Calculated properties

Compound	Symmetry	System	Functional	Remark	Result
NbPd₂	-	slab model of the (010) surface, about 10 Å thick, with Pt for the outermost Pd	LDA (VWN)	-	electronic DOS in a window of about ±0.2 eV centered on the Fermi energy 0.905 states/eV per atom
VTc (110) surface	Pm3̄m, no. 221	10.6 Å film	HSE12s	-	electronic DOS in a window of about ±0.2 eV centered on the Fermi energy 0.498 states/eV per atom
ordered Hf₀.₄Zr₀.₆C	C2/m, no. 12	-	PBEsol	-	electronic DOS in a window of about ±0.2 eV centered on the Fermi energy 0.151 states/eV per atom; G_VRH 178.0 GPa; Young's modulus E in the Hill approximation 428.7 GPa; Poisson's ratio (Voigt–Reuss–Hill average) 0.204; aggregate compressional wave velocity V_P 7.230 km s⁻¹; shear sound speed (polycrystalline) 4.408 km s⁻¹
W4B3	C2/m	(010) surface, 7.7 Å film	r2SCAN	-	electronic DOS in a window of about ±0.2 eV centered on the Fermi energy 0.529 states/eV per atom
SrNiGe₂ (001) surface	Cmcm, no. 63	6.3 Å film	r2SCAN	-	electronic DOS in a window of about ±0.2 eV centered on the Fermi energy 0.601 states/eV per atom
Ta₃Nb₄Mn (110) surface	P4/mmm, no. 123	6.8 Å film	r2SCAN	doubtful: the cells may be in different spin or electronic states, so their differences needn't come from the stated change	electronic DOS in a window of about ±0.2 eV centered on the Fermi energy 1.001 states/eV per atom
BaIr4Si4	I4/m	(001) surface, 8.2 Å film	LDA	-	electronic DOS in a window of about ±0.2 eV centered on the Fermi energy 0.503 states/eV per atom
Ca3Mg2Al7	C2/m	(100) surface, 4.6 Å film	PBEsol	doubtful	electronic DOS in a window of about ±0.2 eV centered on the Fermi energy 0.554 states/eV per atom